DFT results

HgRh2U3Zn3 (space group P-62m) by DFT-r2SCAN => magnetic moment 0.00 μB per atom
O11Sb6 (space group P1) by r2SCAN+D3 => magnetic moment 0.00 μB per atom
BBaCo2Zn2 (space group P4/mmm) by DFT-r2SCAN => magnetic moment 0.00 μB per atom
jadeite (AlNaO6Si2) (space group C2/c) by DFT-PBE => magnetic moment 0.00 μB per atom
Bi2O6Sr (space group P-31m) by DFT-HSE06 => magnetic moment 0.00 μB per atom
HgLi3N (space group Pm-3m) by DFT-r2SCAN => magnetic moment 0.00 μB per atom
BiTe3Y (space group R3m) by DFT-PBE => magnetic moment 0.00 μB per atom
PtSbI (space group F-43m) by r2SCAN+rVV10 => magnetic moment 0.00 μB per atom
AsPSiZn (space group I212121) by r2SCAN+rVV10 => magnetic moment 0.00 μB per atom
Cs2HfP2 (space group Ibam) by DFT-PBE => magnetic moment 0.00 μB per atom
RhSbV (space group F-43m) by DFT-r2SCAN => magnetic moment 0.00 μB per atom
CrF3 (space group P6/mmm) by r2SCAN+U => magnetic moment 0.00 μB per atom